Computed values

r²SCAN run on In2CuAsS2 (I-4m2) finished: free path beyond which half of the heat is carried at 300 K by the Boltzmann equation in r2SCAN = 113.7 nm, share of the heat-carrying phonons' scattering that is by four-phonon collisions at 300 K by the Boltzmann equation in r2SCAN = 18.7 %
r2SCAN+rVV10 run on Sn2ZnHgAs4 (I-4) finished: free path beyond which half of the heat is carried at 300 K by the Boltzmann equation in r2SCAN = 104.9 nm, share of the heat-carrying phonons' scattering that is by four-phonon collisions at 300 K by the Boltzmann equation in r2SCAN = 26.4 %
r²SCAN run on PdTe (P42/mmc) finished: free path beyond which half of the heat is carried at 300 K by the Boltzmann equation in r2SCAN = 45.9 nm, share of the heat-carrying phonons' scattering that is by four-phonon collisions at 300 K by the Boltzmann equation in r2SCAN = 11.1 %
r²SCAN run on Bi2Se3O9 (P21/c) finished: free path beyond which half of the heat is carried at 300 K by the Boltzmann equation in r2SCAN = 17.4 nm, share of the heat-carrying phonons' scattering that is by four-phonon collisions at 300 K by the Boltzmann equation in r2SCAN = 13.3 %
r²SCAN run on La3GdO (Pm-3m) finished: free path beyond which half of the heat is carried at 300 K by the Boltzmann equation in r2SCAN = 28.9 nm, share of the heat-carrying phonons' scattering that is by four-phonon collisions at 300 K by the Boltzmann equation in r2SCAN = 18.0 %
r²SCAN run on CrAlCa2O5 (Ima2) finished: free path beyond which half of the heat is carried at 300 K by the Boltzmann equation in r2SCAN = 24.7 nm, share of the heat-carrying phonons' scattering that is by four-phonon collisions at 300 K by the Boltzmann equation in r2SCAN = 12.5 %
r²SCAN run on CrAg2O2 (P-3m1) finished: free path beyond which half of the heat is carried at 300 K by the Boltzmann equation in r2SCAN = 24.3 nm, share of the heat-carrying phonons' scattering that is by four-phonon collisions at 300 K by the Boltzmann equation in r2SCAN = 10.5 %
r²SCAN run on stannite HgCu2GeTe4 (I-42m) finished: free path beyond which half of the heat is carried at 300 K by the Boltzmann equation in r2SCAN = 92.4 nm, share of the heat-carrying phonons' scattering that is by four-phonon collisions at 300 K by the Boltzmann equation in r2SCAN = 18.8 %
r2SCAN+rVV10 run on MnBi2Se4 (C2/m) finished: free path beyond which half of the heat is carried at 300 K by the Boltzmann equation in r2SCAN = 12.6 nm, share of the heat-carrying phonons' scattering that is by four-phonon collisions at 300 K by the Boltzmann equation in r2SCAN = 9.0 %
r²SCAN run on NiBi2O6 (P42/mnm) finished: free path beyond which half of the heat is carried at 300 K by the Boltzmann equation in r2SCAN = 52.2 nm, share of the heat-carrying phonons' scattering that is by four-phonon collisions at 300 K by the Boltzmann equation in r2SCAN = 6.6 %
r2SCAN+rVV10 run on SnHgAg2Te4 (I-42m) finished: free path beyond which half of the heat is carried at 300 K by the Boltzmann equation in r2SCAN = 27.6 nm, share of the heat-carrying phonons' scattering that is by four-phonon collisions at 300 K by the Boltzmann equation in r2SCAN = 38.8 %
r²SCAN run on CrMn3Se6 (R-3) finished: free path beyond which half of the heat is carried at 300 K by the Boltzmann equation in r2SCAN = 18.2 nm, share of the heat-carrying phonons' scattering that is by four-phonon collisions at 300 K by the Boltzmann equation in r2SCAN = 6.1 %
r2SCAN+rVV10 run on PbGa2Te (I-42d) finished: free path beyond which half of the heat is carried at 300 K by the Boltzmann equation in r2SCAN = 134.9 nm, share of the heat-carrying phonons' scattering that is by four-phonon collisions at 300 K by the Boltzmann equation in r2SCAN = 24.5 %
r²SCAN run on Cu2HgSnSeS3 (Cm) finished: free path beyond which half of the heat is carried at 300 K by the Boltzmann equation in r2SCAN = 60.2 nm, share of the heat-carrying phonons' scattering that is by four-phonon collisions at 300 K by the Boltzmann equation in r2SCAN = 28.4 %
r2SCAN+rVV10 run on Al2Mg2S5 (P-3m1) finished: free path beyond which half of the heat is carried at 300 K by the Boltzmann equation in r2SCAN = 29.6 nm, share of the heat-carrying phonons' scattering that is by four-phonon collisions at 300 K by the Boltzmann equation in r2SCAN = 6.3 %
r²SCAN run on Sc2GeSe (R-3m) finished: free path beyond which half of the heat is carried at 300 K by the Boltzmann equation in r2SCAN = 24.7 nm, share of the heat-carrying phonons' scattering that is by four-phonon collisions at 300 K by the Boltzmann equation in r2SCAN = 9.3 %
r2SCAN+rVV10 run on InAsTe3 (P21/m) finished: free path beyond which half of the heat is carried at 300 K by the Boltzmann equation in r2SCAN = 20.9 nm, share of the heat-carrying phonons' scattering that is by four-phonon collisions at 300 K by the Boltzmann equation in r2SCAN = 6.5 %
r²SCAN run on AgCu2AsTe4 (I-42m) finished: free path beyond which half of the heat is carried at 300 K by the Boltzmann equation in r2SCAN = 46.6 nm, share of the heat-carrying phonons' scattering that is by four-phonon collisions in r2SCAN at 300 K = 19.6 %
r²SCAN run on Sn5W8O22 (P63/m) finished: free path beyond which half of the heat is carried at 300 K by the Boltzmann equation in r2SCAN = 78.4 nm, share of the heat-carrying phonons' scattering that is by four-phonon collisions at 300 K by the Boltzmann equation in r2SCAN = 12.2 %
r2SCAN+rVV10 run on MnCa2S3 (Pnma) finished: free path beyond which half of the heat is carried at 300 K by the Boltzmann equation in r2SCAN = 9.6 nm, share of the heat-carrying phonons' scattering that is by four-phonon collisions at 300 K by the Boltzmann equation in r2SCAN = 7.8 %
r²SCAN run on Bi2Mn2Ca (P-3m1) finished: free path beyond which half of the heat is carried at 300 K by the Boltzmann equation in r2SCAN = 32.3 nm, share of the heat-carrying phonons' scattering that is by four-phonon collisions at 300 K by the Boltzmann equation in r2SCAN = 17.4 %